DFT results

Formula  System  Functional  Remark  Result
monoclinic HfO2(-111) hydroxylated to 2.3 bridged and 2.3 terminal OH groups/nm²  N atom (in C12H30N4W; bonded to C and W) of reacted W(NtBu)2(NMe2)2 (turned into C12H31N4OW (with OH from the slab, on Hf and O)), coverage 0.57 per nm²  HSE06 ΔSCF on r²SCAN+rVV10 geometries  not checked against measurements; other products may be lower  core-level N 1s binding-energy shift (relative to N bonded to C and W in gaseous W(NtBu)2(NMe2)2) 0.46 eV
bare TiSi2 (001) substrate (C54 phase)  N atom (bonded to 2 C and Si) of intact adsorbed SiH3(NiPr2), coverage 0.64 per nm²  r²SCAN ΔSCF on r²SCAN+rVV10 geometries  not checked against measurements; the thin slab distorts; the surface is metastable, as it has a lower form; a bond of the surface opens  vacuum-referenced N 1s BE shift (adsorbate-free substrate's work function added) from the gas-phase SiH3(NiPr2) value for N with bonds to 2 C and Si -1.88 eV; initial-state part of the N 1s shift (relative to N bonded to 2 C and Si in gaseous SiH3(NiPr2), after adding the adsorbate-free surface's work function) 0.17 eV; final-state (screening) part of the N 1s shift (relative to N bonded to 2 C and Si in gaseous SiH3(NiPr2), after adding the adsorbate-free surface's work function) -2.05 eV
amorphous HfO2 between TaN(001) electrodes with 4.8 more O per nm²  N atom (bonded to 5 Ta at 2.18 to 2.29 Å; 3.2 Å from the defect's centre; in the electrode's outer plane) at N on O's site (2.1 Å into the amorphous HfO2 from the electrode's outer plane) in a stack  LAK ΔSCF on r²SCAN geometries  atoms' shifts narrowly missed their lab check; one small model of the interface; the stack has a lower, rebuilt form; includes a wider rearrangement of the stack  N 1s core-level shift (CLS) referenced to the same atom in the defect-free cell 0.47 eV
Si3N4/Al0.25Ga0.75N (polar faces)  N atom (bonded to 2 Si at 1.68 to 1.71 Å and 1 Ga at 1.91 Å; 2.7 Å from the defect's centre; 1.1 Å into the amorphous Si3N4 from the interface at the metal face (0001) of Al0.25Ga0.75N) at an N dangling bond (backed by two Si and one Al) (charge -1; 1.1 Å into the amorphous Si3N4 from the interface at the metal face (0001) of Al0.25Ga0.75N) in a stack  PBEsol ΔSCF on HSE06 geometries  atoms' shifts narrowly missed their lab check; one small model of the interface; includes this model's interface dipole  N 1s core-level shift relative to the mean binding energy inside defect-free Al0.25Ga0.75N -1.10 eV; ΔE_init(N 1s) relative to the mean binding energy inside defect-free Al0.25Ga0.75N -1.57 eV; ΔEB(N 1s), final-state component, referred to the average line inside the Al0.25Ga0.75N in the defect-free structure 0.47 eV